Within r2SCAN ΔSCF on r2SCAN+rVV10 geometries, a surface Ru atom (bonded to H and 9 Ru, and to Si of the adsorbate; 1.2 Å below the adsorbate-free surface's top heavy atom) beside reacted SiH3(NMe2) (split into C2H7NSi (on Ru) and 2 × H (on Ru)) on Ru(0001), with a quarter layer of O in hcp hollows (2×2) (coverage 0.99 per nm²) (remark: its lab check passed, but had no case like this; other products may be lower) is found to have a core-level Ru 3d5/2 binding energy (from the Fermi level, calibrated to one measured line) of 279.70 eV, a core-level Ru 3d5/2 binding-energy shift (relative to the substrate's own line) of -0.30 eV, an initial-state part of the Ru 3d5/2 shift (relative to the substrate's own line) of -0.40 eV and a final-state (screening) part of the Ru 3d5/2 shift (relative to the substrate's own line) of 0.10 eV.